Computed values

Crystal, System, Functional, Remark, Result
clean Ge(001)-2×1, "reaction GeH4(g) → GeH3* + H* (dissociative adsorption; GeH3 goes to the Sn atom and H to the Ge atom) at the two atoms of one dimer (bare Ge and bare Sn), 2.56 nm² cell", RPBE//r²SCAN+rVV10, r2SCAN+rVV10 missed its lab check on barriers; the saddle covers only part of the step, E_a from the adsorbed state 0.38 eV; apparent barrier referenced to separated reactants 0.60 eV
amorphous Al2O3 with 7.2 OH/nm², "reaction O-H* + Mo(PhEt)2 → O-Mo(PhEt)(PhEt·H)* (Mo(PhEt)2 = bis(ethylbenzene)molybdenum) at a full inhibitor layer of aniline (bound by aniline + OH* → C6H6N* + H2O; 4.5 per nm²), surface cell area 1.11 nm²", r²SCAN+rVV10, "not checked against measurements; a structure isn't fully relaxed; a surface atom is drawn up, over an unknown barrier; crowded by its periodic images; from a constrained structure, not a true saddle; one patch of a glass that a learned potential made; the slab has a lower form", activation barrier relative to the adsorbed state 9.57 eV
H-terminated Si(111) (one H per surface Si atom), "etch step (*Si)3SiBr + HBr(g) → (*Si)2SiBr2 + *SiH (HBr breaking the Si-Si back bond), cell area 1.15 nm²", RPBE//r²SCAN+rVV10, r2SCAN+rVV10 missed its lab check on barriers; a higher saddle may lie on the way; a lower path may exist; other bonds change too, E_a (from the adsorbed state) 2.26 eV; ΔE‡ measured from the separated reactants 2.29 eV; reverse barrier from an intermediate 1.56 eV
fluorinated m-ZrO2(-111) with 18.0 F/nm², "ligand transfer F* + AlCl3 → Cl* + AlFCl2, which hands Cl to a top Zr atom (originally bonded to 5 F and 3 O), 1.33 nm² supercell", ωB97M-V//r²SCAN+rVV10, "r2SCAN+rVV10 missed its lab check on barriers; a higher saddle may lie on the way; the starting site has a lower form; the surface is metastable, as it has a lower form", "E_a from the adsorbed state 0.72 eV; energy of the TS referenced to the separated reactants -0.84 eV; reverse barrier from the adsorbed products 0.00 eV; E_a,overall (largest rise from any state to a later one, incl. desorption) 1.73 eV"
a-SiO2 with 4.1 F/nm², "reaction F* + HfCl4 → Cl* + HfFCl3, surface cell area 1.45 nm²", HSE06-D3(BJ)//r²SCAN+rVV10, r2SCAN+rVV10 missed its lab check on barriers; an unconfirmed saddle; one patch of a glass that a learned potential made; the slab has a lower form, activation barrier relative to the adsorbed state 1.00 eV; transition-state energy referenced to the reactants at infinite separation 0.25 eV
amorphous InGaZnO4 with an OH coverage of 6.9 nm⁻², "etch step *Ga + *OH + HF(g) + NH3(g) → *Ga-F + H2O(g) + NH3(g) (HF turning OH into H2O, with NH3 as the proton's relay, with its F going to Ga), 1.16 nm² supercell", RPBE//r²SCAN+rVV10, "not checked against measurements; a higher saddle may lie on the way; one patch of a glass that a learned potential made; the saddle covers only a later part of the step; the surface is metastable, as it has a lower form", "E_TS − E_IS 0.35 eV; energy of the TS referenced to the separated reactants -0.55 eV; E_a,overall (largest rise from any state to a later one, incl. desorption) 0.37 eV"
(100)-oriented Si0.5Ge0.5 with a 2×1 surface whose dimer atoms each carry one H, "etch step (*Ge)(*GeH)(*Si)SiH + H2O(g) → (*Ge)(*GeH)SiH(OH) + *SiH (H2O breaking the Si-Si back bond), silicon atom with starting bonds of 1.49 Å to hydrogen, 2.36 Å to silicon and 2.40 and 2.45 Å to germanium, losing the 2.36 Å bond, 1.22 nm² simulation cell", rev-vdW-DF2//r²SCAN+rVV10, r2SCAN+rVV10 missed its lab check on barriers; one random arrangement of the alloy, "E_a (from the adsorbed state) 1.46 eV; ΔE‡ measured from the separated reactants 1.24 eV; E_a,rev 1.37 eV; overall energy barrier (largest rise from any state to a later one) 1.46 eV"
"Cl-terminated Ge(100)-(2×1), one Cl per dimer atom", "etch step (*Ge)GeCl3 → *GeCl + GeCl2(g) (GeCl2 leaving; once the site has reacted with 2 HCl), 1.28 nm² supercell", r²SCAN+rVV10, this method missed its lab check on barriers; includes the strain of a crowded layer, energy barrier 0.99 eV; reverse barrier from the adsorbed products 0.77 eV
adsorbate-free m-HfO2(-111), "ligand transfer O* + COF2 → O-COF* + F*, which hands F to a top Hf atom (originally bonded to 6 O), 1.31 nm² supercell", r²SCAN+rVV10, not checked against measurements; no saddle was found; the barrier from the intact adsorbed state is unknown, E_TS − E_IS 0.00 eV
bare Cu(110), "etch step SF6(g) → 2 F (each on 2 Cu) + SF4 (on 1 Cu), where the SF4 is held only through its F, with no bond from its S to the surface (SF6 breaking its S-F bond), 1.08 nm² cell", r²SCAN+rVV10, not checked against measurements, E_a from the adsorbed state 0.15 eV; energy of the TS referenced to the separated reactants -0.13 eV; reverse reaction barrier 3.05 eV; overall barrier (largest rise from any state to a later one) 0.15 eV
bare W(110), "reaction HfCp(NMe2)3 → Hf(NMe2)3* + C5H5* (HfCp(NMe2)3 = (cyclopentadienyl)tris(dimethylamido)hafnium), 1.13 nm² cell", optB88-vdW//r²SCAN+rVV10, r2SCAN+rVV10 missed its lab check on barriers; a higher saddle may lie on the way; crowded by its periodic images; the adsorbed molecule has a nearly broken bond; the saddle may be that of another motion, activation barrier relative to the adsorbed state 1.08 eV
clean Mo(110), "reaction MoOCl4 → MoOCl4* (between the inhibitors) at a full inhibitor layer of butanethiol (bound by BuSH → C4H9S* + ½ H2; 5.9 per nm²), surface cell area 1.54 nm²", rev-vdW-DF2//r²SCAN+rVV10, "not checked against measurements; the adsorbed precursor is ionized, so this holds only at about one per cell; the inhibitors move aside, over an unknown barrier; the top may be a constrained point on the way into the layer", activation barrier relative to the adsorbed state 2.36 eV
bare TiN(100) surface, "reaction Zr(NMe2)4 → C8H23N4Zr* + H* (by C-H scission, on the surface's metal atoms; Zr(NMe2)4 = tetrakis(dimethylamido)zirconium), surface cell area 1.16 nm²", optB88-vdW//r²SCAN+rVV10, r2SCAN+rVV10 missed its lab check on barriers; crowded by its periodic images, activation barrier relative to the adsorbed state 0.97 eV; transition-state energy referenced to the reactants at infinite separation -1.99 eV
amorphous Si3N4 with surface densities of 4.3 NH2 and 4.3 NH per nm², "reaction N-H* + MoO2(acac)2 → N-MoO2(acac)* + Hacac (MoO2(acac)2 = bis(acetylacetonato)dioxomolybdenum), surface cell area 2.33 nm²", HSE06-D3(BJ)//r²SCAN+rVV10, r2SCAN+rVV10 missed its lab check on barriers; a lower path may exist; its edge-sharing tetrahedra may be unusually reactive; one patch of a glass that a learned potential made; the slab has a lower form, activation barrier relative to the adsorbed state 0.66 eV; transition-state energy referenced to the reactants at infinite separation -0.70 eV
bare InP(110) surface, "reaction SiMe3(NMe2) → SiMe3* + NMe2* (dissociative adsorption), 1.47 nm² supercell", RPBE//r²SCAN+rVV10, r2SCAN+rVV10 missed its lab check on barriers, "E_a from the adsorbed state 1.41 eV; apparent barrier referenced to separated reactants 1.64 eV; E_a,rev 0.88 eV; overall energy barrier (largest rise from any state to a later one) 1.64 eV"
otherwise bare Si(001)-(2×1) with one Ga atom immediately beneath the site, "reaction H* + H* → H2(g) (recombinative desorption) at the two atoms of one dimer (Si-H and Si-H), 2.36 nm² supercell", r²SCAN+rVV10, this method missed its lab check on barriers, activation energy E_a 2.53 eV; reverse barrier from the adsorbed products 0.53 eV